Compound, Space group, System, Functional, Result
InGa₃PNSb₂, Pmm2, -, DFT (PBEsol), DOS within ~0.2 eV of E_F 0.222 states/eV per atom
Nb₂TaAl, P4/mmm, -, DFT (PBEsol), DOS within ~0.2 eV of E_F 0.645 states/eV per atom; Fermi-surface average of v_F 3.492 10⁵ m/s; VRH shear modulus G 72.63 GPa; VRH-averaged elastic modulus E 191.5 GPa; C11 255.6 GPa; C12 150.6 GPa
Ni4BGe, P4/mmm, -, r2SCAN meta-GGA, DOS within ~0.2 eV of E_F 0.365 states/eV per atom
bcc gallium, Im3̄m, -, DFT (PBEsol), DOS within ~0.2 eV of E_F 0.403 states/eV per atom; Fermi-surface average of v_F 16.35 10⁵ m/s; energy relative to the Pa3̄ phase -6.26 meV atom⁻¹
Ir₂Cu₃Al₃, P3m1, +0.5% biaxial strain in the (0001) plane, AM05+SOC, DOS within ~0.2 eV of E_F 0.332 states/eV per atom
hafnium monoxide (HfO), I4₁md, -, WC, DOS within ~0.2 eV of E_F 0.202 states/eV per atom; Fermi-surface average of v_F 2.336 10⁵ m/s
TaRu2, P6422, -, DFT-LDA, DOS within ~0.2 eV of E_F 1.222 states/eV per atom
Ni3AgSn2Sb, Cm, -, TASK, DOS within ~0.2 eV of E_F 0.403 states/eV per atom